Computed values

EuCuZn4 in Cmmm; PBE+U; magnetization M: 1.2 μ_B/atom
Mg6Fe16P7 in Fm-3m; DFT (PBE); magnetization M: 0.2 μ_B/atom